Calculated properties

Q: What does r2SCAN give for the bismuth palladium iridium oxide BiPdIrO6 (P42nm, #102)?
A: The unscreened plasma frequency is 2.00 eV, the Fermi-surface rms average of v_F is 2.68 ×10⁵ m/s, the bulk resistivity × electron mean free path is 38.7 ×10⁻¹⁶ Ω m², the ħω_p,min is 0.86 eV, the ħω_p (max) is 2.38 eV and the resistivity–mean free path product along the best axis is 28.1 ×10⁻¹⁶ Ω m².

Task: estimate the r2SCAN result for Ti4GaSiN2 (P-6m2, #187).
Answer: unscreened plasma frequency 4.09 eV, Fermi-surface rms average of v_F 4.17 ×10⁵ m/s, bulk resistivity × electron mean free path 13.4 ×10⁻¹⁶ Ω m², ħω_p,min 2.91 eV, ħω_p (max) 4.57 eV and resistivity–mean free path product along the best axis 11.7 ×10⁻¹⁶ Ω m²

Task: estimate the r2SCAN result for the yttrium ruthenium tin silicide Y2RuSnSi (C2/m, #12).
Answer: unscreened plasma frequency 2.18 eV, Fermi-surface rms average of v_F 2.75 ×10⁵ m/s, bulk resistivity × electron mean free path 30.7 ×10⁻¹⁶ Ω m², ħω_p,min 1.62 eV, ħω_p (max) 2.58 eV and resistivity–mean free path product along the best axis 22.0 ×10⁻¹⁶ Ω m²

Q: What does r2SCAN+rVV10 give for the vanadium sulfide VS2 (P63mc, #186)?
A: The unscreened plasma frequency is 0.43 eV, the Fermi-surface rms average of v_F is 1.49 ×10⁵ m/s, the bulk resistivity × electron mean free path is 587 ×10⁻¹⁶ Ω m², the ħω_p,min is 0.10 eV, the ħω_p (max) is 0.52 eV and the resistivity–mean free path product along the best axis is 401 ×10⁻¹⁶ Ω m².

Task: estimate the r2SCAN result for TiCuGa (Immm).
Answer: unscreened plasma frequency 3.15 eV, Fermi-surface rms average of v_F 3.12 ×10⁵ m/s, bulk resistivity × electron mean free path 16.7 ×10⁻¹⁶ Ω m², ħω_p,min 2.08 eV, ħω_p (max) 4.42 eV and resistivity–mean free path product along the best axis 9.25 ×10⁻¹⁶ Ω m²

Task: estimate the r2SCAN+rVV10 result for intermetallic Pd2PtBi6 (P-31m, #162).
Answer: unscreened plasma frequency 4.25 eV, Fermi-surface rms average of v_F 6.05 ×10⁵ m/s, bulk resistivity × electron mean free path 17.9 ×10⁻¹⁶ Ω m², ħω_p,min 4.19 eV, ħω_p (max) 4.38 eV and resistivity–mean free path product along the best axis 17.3 ×10⁻¹⁶ Ω m²

Q: What does r2SCAN give for Zr3GeC (Cmcm, #63)?
A: The unscreened plasma frequency is 3.78 eV, the Fermi-surface rms average of v_F is 4.45 ×10⁵ m/s, the bulk resistivity × electron mean free path is 15.7 ×10⁻¹⁶ Ω m², the ħω_p,min is 2.94 eV, the ħω_p (max) is 5.00 eV and the resistivity–mean free path product along the best axis is 9.33 ×10⁻¹⁶ Ω m².

Task: estimate the r2SCAN result for La2Cu3Ga4Ge (P-4m2).
Answer: unscreened plasma frequency 4.53 eV, Fermi-surface rms average of v_F 6.22 ×10⁵ m/s, bulk resistivity × electron mean free path 15.8 ×10⁻¹⁶ Ω m², ħω_p,min 3.08 eV, ħω_p (max) 5.11 eV and resistivity–mean free path product along the best axis 12.7 ×10⁻¹⁶ Ω m²

Q: What does r2SCAN give for rock salt CeN?
A: The unscreened plasma frequency is 3.28 eV, the Fermi-surface rms average of v_F is 2.68 ×10⁵ m/s, the bulk resistivity × electron mean free path is 16.4 ×10⁻¹⁶ Ω m² and the spin polarization of the current is -36 %.

Q: What does r2SCAN give for the terbium rhodium silicide Tb2Rh3Si5 (C2/c, #15)?
A: The unscreened plasma frequency is 2.16 eV, the Fermi-surface rms average of v_F is 2.68 ×10⁵ m/s, the bulk resistivity × electron mean free path is 33.4 ×10⁻¹⁶ Ω m², the ħω_p,min is 2.06 eV, the ħω_p (max) is 2.32 eV and the resistivity–mean free path product along the best axis is 28.0 ×10⁻¹⁶ Ω m².

Task: estimate the r2SCAN result for V5WMo4 (P4/mmm).
Answer: unscreened plasma frequency 7.34 eV, Fermi-surface rms average of v_F 6.93 ×10⁵ m/s, bulk resistivity × electron mean free path 6.77 ×10⁻¹⁶ Ω m², ħω_p,min 6.77 eV, ħω_p (max) 7.60 eV and resistivity–mean free path product along the best axis 6.29 ×10⁻¹⁶ Ω m²

Task: estimate the r2SCAN result for the bismuth copper sulfide BiCu6S6 (Cm, #8).
Answer: unscreened plasma frequency 2.62 eV, Fermi-surface rms average of v_F 2.91 ×10⁵ m/s, bulk resistivity × electron mean free path 21.7 ×10⁻¹⁶ Ω m², ħω_p,min 1.53 eV, ħω_p (max) 3.45 eV and resistivity–mean free path product along the best axis 12.5 ×10⁻¹⁶ Ω m²

Q: What does r2SCAN give for Ba2ScPd7P3 (I-4m2)?
A: The unscreened plasma frequency is 3.32 eV, the Fermi-surface rms average of v_F is 4.78 ×10⁵ m/s, the bulk resistivity × electron mean free path is 22.3 ×10⁻¹⁶ Ω m², the ħω_p,min is 1.45 eV, the ħω_p (max) is 3.93 eV and the resistivity–mean free path product along the best axis is 16.0 ×10⁻¹⁶ Ω m².

Task: estimate the r2SCAN result for Li2Mn2As2H (I4/mmm).
Answer: unscreened plasma frequency 3.36 eV, Fermi-surface rms average of v_F 4.87 ×10⁵ m/s, bulk resistivity × electron mean free path 23.4 ×10⁻¹⁶ Ω m², ħω_p,min 2.31 eV, ħω_p (max) 3.78 eV and resistivity–mean free path product along the best axis 19.6 ×10⁻¹⁶ Ω m²

Q: What does r2SCAN give for intermetallic Pd3Al2 (I4/mmm, #139)?
A: The unscreened plasma frequency is 6.99 eV, the Fermi-surface rms average of v_F is 9.52 ×10⁵ m/s, the bulk resistivity × electron mean free path is 9.74 ×10⁻¹⁶ Ω m², the ħω_p,min is 5.67 eV, the ħω_p (max) is 7.56 eV and the resistivity–mean free path product along the best axis is 8.18 ×10⁻¹⁶ Ω m².

Task: estimate the r2SCAN result for Ba2In2Sn2As (C2/m).
Answer: unscreened plasma frequency 3.18 eV, Fermi-surface rms average of v_F 7.60 ×10⁵ m/s, bulk resistivity × electron mean free path 39.2 ×10⁻¹⁶ Ω m², ħω_p,min 0.94 eV, ħω_p (max) 3.89 eV and resistivity–mean free path product along the best axis 26.7 ×10⁻¹⁶ Ω m²